{"formula": "HfO4Zr", "sg": "Pc, monoclinic", "case": "C at the O position complexed with Al at the Zr position (CO–AlZr), polar orthorhombic phase, Hf and Zr in alternate (001) planes, charge +3, on the O site with 2 Zr at 2.04 to 2.16 Å and 1 Hf at 2.13 Å", "xc": "r²SCAN", "remark": "such values missed their lab check", "O 1s binding energy shift relative to defect-free bulk in the initial-state approximation (single atom 1.9 Å from the defect centre) [eV]": 2.77, "O 1s binding energy shift relative to defect-free bulk in the initial-state approximation (single atom 2.0 Å from the defect centre) [eV]": 2.33, "O 1s binding energy shift relative to defect-free bulk in the initial-state approximation (single atom 2.3 Å from the defect centre) [eV]": 0.34, "initial-state O 1s BE shift vs. the perfect crystal (avg. of 2 atoms, 2.4 Å from defect center) [eV]": 0.31, "O 1s binding energy shift relative to defect-free bulk in the initial-state approximation (single atom 2.6 Å from the defect centre) [eV]": 0.52, "O 1s binding energy shift relative to defect-free bulk in the initial-state approximation (single atom 2.9 Å from the defect centre) [eV]": 0.59}
{"formula": "a 5-layer stack of BN in Ab Ca Ab Ca Ab stacking", "case": "sites lettered from the bottom, anions in capitals", "xc": "HSE06-D3(BJ) on r2SCAN+rVV10 geometries", "remark": "not checked against measurements", "out-of-plane potential difference (top minus bottom, in vacuum) [mV]": 0.0, "out-of-plane 2D polarization (positive upward) [pC/m]": 0.000}
{"formula": "one Na atom on free-standing graphene with a four-atom hole (one C and its three neighbours) whose 6 rim atoms each carry one H", "xc": "RPBE on r2SCAN+rVV10 geometries", "remark": "not checked against measurements", "through-plane migration barrier across the sheet from the landing site [eV]": 0.66}
{"formula": "amorphous In-Ga-Zn oxide (In:Ga:Zn = 1:1:2)", "case": "O atom (bonded to 2 In and 1 Zn at 1.90 to 2.15 Å), defect-free, quenched sample 3", "xc": "r2SCAN with semicore states", "remark": "such values missed their lab check; a learned potential made the glass", "NQCC C_Q for ¹⁷O [MHz]": 4.74}
{"formula": "zinc-blende GeSi", "sg": "F-43m, cubic", "case": "Ba at the Si position (BaSi)", "xc": "DD-RSH-CAM", "remark": "not converged with the cell's size; a charge may not be stable", "(0/−) thermodynamic transition level above the valence band edge [eV]": 0.65, "(0/−) thermodynamic transition level below the conduction band edge [eV]": 0.36}
{"formula": "Ga-substituted ZnO (P63mc, Zn-site dopant fraction 1.39%, dopant density 5.9×10²⁰ cm⁻³)", "case": "periodic array of neutral dopants, at the undoped r2SCAN lattice, no spin-orbit coupling", "xc": "LAK on r2SCAN geometries", "remark": "the same calculation in HSE06 missed its lab check", "band-filling shift of the absorption edge for as many electrons in the rigid bands of the dopant-free host [eV]": 0.923, "rigid-band electron optical effective mass of the undoped host at equal carrier density [m_0]": 0.398, "unscreened plasmon energy of the undoped host at matched electron density in the rigid-band approximation (RBA) [eV]": 1.43}
{"formula": "step in which adsorbed AlH(CH3)2Cl and adsorbed Ti(CH3)Cl2 react to give adsorbed Ti(CH3)2Cl2 and adsorbed AlH(CH3)Cl on Al-terminated Al3Ti(110)", "xc": "r2SCAN+rVV10//rev-vdW-DF2", "remark": "the same calculation in rev-vdW-DF2 missed its lab check; may include the slab's own magnetism", "reaction barrier referenced to the separately adsorbed reactants [eV]": 0.67}
{"formula": "Si(111), with one H on each top Si atom", "case": "etch step (*Si)SiI3 + H(g) → *Si• + SiHI3(g) (H• breaking the last Si-Si back bond), 1.15 nm² cell", "xc": "HSE06-D3(BJ)//r2SCAN+rVV10 with a CCSD(T) cluster correction", "remark": "not checked against measurements", "binding energy of the reactant on the surface before reaction (negative if bound) [eV]": 0.01, "ΔE_rxn (separated reactants → separated products) [eV]": -0.55, "reaction energy to the adsorbed products, referenced to the separated reactants, excluding desorption [eV]": -1.14, "E_des(product) [eV]": 0.59}